Calculated properties

Crystal	Symmetry	Case	Theory	Remark	Result
Ta₆V₂Pt	No. 71	-	r2SCAN	-	density of states within about 0.2 eV of the Fermi level 0.805 states/eV per atom
FeRh₂Al₃	No. 123	-	PBEsol	doubtful: the average over energy may be far from the value at the Fermi level itself, and can even change the other way	density of states within about 0.2 eV of the Fermi level 0.561 states/eV per atom
UIrGa₅	No. 123	+0.5% uniaxial strain along [100]	HSE06	-	density of states within about 0.2 eV of the Fermi level 0.466 states/eV per atom; energy relative to the unstrained cell -1.564 meV/atom; uniaxial stress, positive in tension 0.081 GPa
NiSi	No. 59	+1.8% shear strain between [010] and [100]	optPBE-vdW	-	density of states within about 0.2 eV of the Fermi level 0.308 states/eV per atom; mean Fermi velocity 5.706 10⁵ m/s; energy relative to the unstrained cell 1.260 meV/atom; shear stress 1.898 GPa
ZrRh₆Al	No. 123	+2% biaxial strain in the (001) plane	mBEEF	-	density of states within about 0.2 eV of the Fermi level 0.714 states/eV per atom
AgCo₄	No. 87	-	PBEsol	-	density of states within about 0.2 eV of the Fermi level 0.965 states/eV per atom; spin polarisation near the Fermi level -68.03 %; largest spin moment on one atom 1.643 μB; magnetocrystalline anisotropy (positive for an easy axis) 0.038 meV/atom; magnetocrystalline anisotropy per volume (positive for an easy axis) 0.528 MJ/m³; orbital moment of the most magnetic element 0.081 μB
TaFeIrNi	Pmmm	-	HSE06	-	density of states within about 0.2 eV of the Fermi level 0.288 states/eV per atom; spin polarisation near the Fermi level -40.50 %; largest spin moment on one atom 2.783 μB
NbIr	No. 123	-1% uniaxial strain along [001]	r2SCAN	-	density of states within about 0.2 eV of the Fermi level 0.768 states/eV per atom; mean Fermi velocity 6.401 10⁵ m/s; uniaxial stress, positive in tension -3.611 GPa
HfAu4Cd	C2/m	on the lattice of HfAu4Zn	LDA	-	density of states within about 0.2 eV of the Fermi level 0.301 states/eV per atom
Cr4NiGaC2	P-6m2	+0.75% uniaxial strain along [11-20]	r2SCAN	-	density of states within about 0.2 eV of the Fermi level 0.960 states/eV per atom; energy relative to the unstrained cell 0.566 meV/atom; uniaxial stress, positive in tension 2.337 GPa
LaY4Cd5	P4/mmm	-	PBEsol	-	density of states within about 0.2 eV of the Fermi level 1.211 states/eV per atom
TiNbGaC	No. 187	-	r2SCAN	-	density of states within about 0.2 eV of the Fermi level 0.295 states/eV per atom; shear modulus (Hill average) 116.1 GPa; Young's modulus (Hill average) 284.7 GPa; elastic constant C11 325.5 GPa; elastic constant C12 100.1 GPa; elastic constant C13 105.3 GPa